DFT results

Crystal; Symmetry; Functional; Total magnetic moment per atom [μB per atom]
lithium magnesium germanide Li₂MgGe; P6₃mc; HSE06 hybrid DFT; 0.00
titanium cobalt boride TiCoB; P-62m; r2SCAN meta-GGA; 0.00